Task: estimate the PBEsol ΔSCF on r2SCAN+rVV10 geometries result for a surface N atom (bonded to 3 Al, and to Zr of the adsorbate; 0.2 Å above the adsorbate-free surface's top heavy atom) beside reacted ZrCp(NMe2)3 (split into C9H17N2Zr (on Al and N) and C2H6N (on Al)) on bare AlN(10-10) surface (adsorbate coverage of 0.59 per nm²) (remark: its lab check passed, but had no case like this; other products may be lower).
Answer: N 1s core ionization energy (relative to the vacuum level of the surface with no adsorbate, calibrated using one experimental peak) 401.30 eV and nitrogen 1s core-electron binding energy shift (ΔCEBE) from the same level in the substrate -0.06 eV

Q: What does PBEsol give for the band of the W-C stretch of CH bonded to two C and W (mixed with the skeletal bend at CH bonded to two C and three W; bend of CH bonded to two C and W; the higher in wavenumber of 2 such; one mode per cell) at the reacting site after the step RuCp2 → Ru(C5H5)* + C5H5* on bare W(110) (1.1 nm² cell) (remark: not checked against measurements; the product may have lower forms)?
A: The surface-normal component of the infrared intensity per cell is 0.1 km/mol.

Q: What does rev-vdW-DF2//r2SCAN+rVV10 give for the reaction O-H* + SiH2Cl2 → O-SiH2Cl* + HCl (first ligand exchange) on Ge(100)-(2×1) with each dimer carrying OH on one atom and H on the other, OH always on the same side of the row (cell cross-section 1.28 nm² parallel to the surface) (remark: r2SCAN+rVV10 missed its lab check on barriers)?
A: The ΔE‡ (from the adsorbed state) is 0.24 eV, the ETS − E(separated reactants) is -0.27 eV, the reverse activation energy from the adsorbed products is 0.46 eV and the overall energy barrier including desorption (largest rise from any state to a later one) is 0.42 eV.

Task: estimate the one-shot HSE06 on r2SCAN+rVV10 orbitals and geometries result for a slab model of the orthorhombic Pca21 Hf₀.₅Zr₀.₅O₂ (011) surface (free-standing, 8 cation layers) (pristine surfaces, applied biaxial strain -1.5%, c-axis polarization, Hf and Zr occupying alternate cation planes) (remark: not checked against measurements; it may have no barrier to the lower form; only metastable; the k-mesh can miss a band edge).
Answer: ionisation potential at the positive polar surface 5.20 eV, ionization potential of the negatively polarized surface 7.24 eV, χ (P⁺ surface) 1.40 eV, electron affinity E_vac − EC on the side with negative bound polarization charge 3.44 eV and calculated bandgap (counting any surface states) 3.80 eV

Q: What does r2SCAN with HSE06 band edges give for Be-site Ir in wurtzite BeO (space group P6₃mc) (remark: a further charge may be stable)?
A: The highest thermodynamically stable charge state is 3 e and the lowest stable defect charge state is -5 e.

Task: estimate the HSE06 result for Zr-site Al paired with F in an interstitial position in monoclinic ZrO₂ (charge -1, spin 1/2, about C1 symmetry, nucleus: O with 1 O at 2.07 Å and 3 Zr at 2.21 to 2.26 Å, part of the defect and with the most spin) (remark: this charge is never the stable one).
Answer: smallest-magnitude principal value of the ¹⁷O hyperfine tensor 42.9 MHz, intermediate-magnitude principal value of the ¹⁷O hyperfine tensor 43.5 MHz, ¹⁷O HFC principal value Aii (greatest in magnitude) -255 MHz and core-polarization contribution to the ¹⁷O isotropic hyperfine coupling constant 86.7 MHz

Task: estimate the HSE06-D3//r2SCAN+rVV10 result for Zr(NMe2)4 adsorbed on bare wurtzite ZnO(10-10) (molecular adsorbate, areal density 0.54 nm⁻²) (remark: not checked against measurements).
Answer: adsorption energy E_ads (negative = exothermic) -3.99 eV

Task: estimate the r2SCAN+rVV10 in VASP result for a single Pb adatom on graphene (remark: this method missed its lab check on barriers).
Answer: minimum activation energy for surface diffusion by hopping 0.012 eV

Q: What does r2SCAN give for Be on Ga's site next to C on O's site in beta-Ga2O3 (space group C2/m) (charge +3, on the Ga site with 6 O at 1.94 to 2.07 Å and the O site with 4 Ga at 1.87 to 2.07 Å, atom: C with 2 O at 1.30 Å and 1 Ga at 2.07 Å, part of the defect)?
A: The ground-state Bader charge of C is 1.27 e.

Task: estimate the PBE0-D3(BJ)//ωB97X-D3(BJ) result for gaseous TiCl4(NCMe) (name: (acetonitrile)tetrachlorotitanium) (remark: not checked against measurements; the ion may have a lower form).
Answer: AEA (anion consists of loosely bound fragments) 2.90 eV

Task: estimate the LDA result for polar orthorhombic (Pca21) HfO2 with Y on 9.38% of the cation sites and V on 9.38% of the cation sites (stress-free, one quasi-random Hf26Y3V3O64 cell, uniform polarization reversal with oxygen crossing the cation planes, through Pbcm) (remark: not checked against measurements).
Answer: ferroelectric switching barrier 108.2 meV per formula unit, energy of the switched state relative to the initial state, with the dopant sites unchanged 9.9 meV per formula unit and c-axis spontaneous polarization, half the polarization change on switching 76.8 μC cm⁻²

Q: What does ωB97M-V without VV10//ωB97X-D3(BJ) give for gaseous Fe(chd)(CO)3 (name: tricarbonyl(1,3-cyclohexadiene)iron) (remark: not checked against measurements)?
A: The rotationally averaged electronic polarisability in the static limit is 20.2 Å³.

Q: What does PBEsol on HSE06 geometries give for Si-site P paired with Si-site P in ZrSiO₄ (space group I4₁/amd) (charge +1, spin 1/2, about Cs symmetry, nucleus: P with 4 O at 1.53 to 1.55 Å, part of the defect, 3.02 Å from the atom with the most spin) (remark: this charge is never the stable one; the isotropic part lacks core polarization; in a test radical the isotropic part was over 25% off the all-electron value)?
A: The ³¹P Fermi contact hyperfine constant is 1.00 MHz and the ³¹P anisotropic hyperfine coupling constant b (A∥ = a + 2b) is 0.15 MHz.

Task: estimate the RPBE on r2SCAN geometries result for Ga substituted at the Ta position in non-crystalline Cu₅₀Ta₅₀ (avg. over sites) (remark: not checked against measurements; a learned potential made the glass; only 2 sites gave a value; sites were chosen for an easy hop of the host's atom).
Answer: solute–vacancy binding energy for an adjacent Ta vacancy (positive = attraction) 0.00 eV and migration barrier into a neighboring Ta vacancy 0.23 eV

Q: What does r2SCAN+rVV10 give for Pca2₁ ZrO₂ with 6.25% V on cation sites and 3.12% N on anion sites (zero pressure, one Zr₃₀V₂O₆₂N₂ SQS)?
A: The mass density ρ is 5.920 g cm⁻³ and the effective polar-mode frequency is 298 cm-1.

Q: What does PW6B95-D3(BJ)//ωB97X-D3(BJ) give for the pre-reaction complex of the gas-phase ligand exchange ReF₆ + AlH₃ → ReHF₅ + AlH₂F (S = 1/2) (remark: not checked against measurements; strong spin-orbit coupling is left out)?
A: The enthalpy relative to the separated reactants at 298 K is -26.9 kJ/mol.

Q: What does optB88-vdW on rev-vdW-DF2 geometries give for an ordered monolayer of the thiol C6H5F9S (R-SH → RS* + ½ H2, R = 1H,1H,2H,2H-perfluorohexyl) on clean platinum (111) surface (remark: this kind of calculation missed its lab check)?
A: The surface coverage that minimizes the energy per molecule (out of 2.5, 3 and 3.75) is 2.50 molecules/nm².

Q: What does harmonic transition-state theory on rev-vdW-DF2 give for Ir(acac)(CO)* → Ir(CO)* + acac* on Ir(100) (acac: acetylacetonate) (remark: this method missed its lab check on barriers; the saddle is mainly another motion than the bond's breaking)?
A: The lg(k_fwd/s⁻¹) at 200 °C is 6.1, the lg(k_fwd/s⁻¹) at 300 °C is 7.4, the lg(k_fwd/s⁻¹) at 400 °C is 8.3 and the log10 of the site-normalized backward rate constant in s⁻¹ at unit coverages, 300 °C is 6.8.

Q: What does rev-vdW-DF2 give for bond cleavage in adsorbed SiBr₃CH₃ yielding SiBr₂CH₃* + Br* on the Mo/Si termination of tetragonal MoSi₂(110) (remark: further bonds break past the saddle)?
A: The Si-Br separation at the saddle point for the dissociating bond is 4.13 angstrom, the ν‡ (magnitude of the imaginary frequency, fixed slab) is 42 cm-1, the net QTAIM charge on the adsorbate in the transition state is -1.01 e and the ΔE_ZPE‡ for the forward reaction is -0.01 eV.

Task: estimate the HSE06 at r2SCAN's lattice result for Be on Ga's site next to Te on As's site in zinc-blende GaAs (space group F-43m) (charge 0, C3v symmetry).
Answer: average Be–As bond length (3 bonds of the defect Be, 64-site supercell, single k-point) 2.258 angstrom

Task: estimate the r2SCAN+rVV10//rev-vdW-DF2 result for the reaction SiHCl3* → SiHCl2* + Cl* on Si-terminated CoSi2(111) precovered with 5.4 Co per nm² (1.12 nm² cell) (remark: not checked against measurements; may include the slab's own magnetism; it may split as it lands).
Answer: ΔEr (each adsorbed species calculated separately) -1.74 eV

Task: estimate the harmonic transition-state theory on r2SCAN+rVV10//rev-vdW-DF2 result for the SiH₃N(CH₃)₂* → SiH₂N(CH₃)₂* + H* step on RhSi(011) with Si termination, MnP prototype, axes b < a < c, and 10.1 F per nm² preadsorbed (1.58 nm² of surface per periodic cell) (remark: the same calculation in rev-vdW-DF2 missed its lab check on clean surfaces' barriers; the surface itself rearranges; the layer rearranges into a lower form than its reference; it may split as it lands; the layer has a lower arrangement that the search missed; counts from the reactant's rearranged layer; may include a further rebuilding of the surface; may be too fast, as any rise to the separated fragments isn't counted).
Answer: lg(k_fwd/s⁻¹) at 200 °C 10.8, lg(k_fwd/s⁻¹) at 300 °C 11.1 and lg(k_fwd/s⁻¹) at 400 °C 11.3

Q: What does r2SCAN molecular dynamics give for one impact of a neutral 15 eV Ar atom on Mo(110) surface with θ_O = 0.5 ML in threefold hollow sites and (2×1) order (normal incidence, aim point 0.1 Å from the highest-lying Mo, line–atom distances 1.77 Å (O, 1.1 Å above top) and 1.78 Å (O, 1.1 Å above top), 0 K slab) (remark: not checked against measurements; one trajectory, not a mean)?
A: The final translational energy E_f of scattered Ar is 5.52 eV, the retained energy fraction of reflected Ar is 36.8 %, the final polar angle of the scattered Ar atom relative to the surface normal is 41 degrees and the Ar scattering angle on reflection (0 = undeflected) is 139 degrees.

Q: What does DLPNO-CCSD(T)/CBS//B3LYP-D4 plus ωB97M-V/SMD solvation give for the reaction of Cl₂ with SiH(OSiH₃)₃ in water to give HCl and SiCl(OSiH₃)₃ (in pure water, 1 M undissociated molecules, continuum solvation only) (remark: checked against only a few measurements)?
A: The free-energy change ΔG from reactants to products at 25 °C is -288.5 kJ/mol.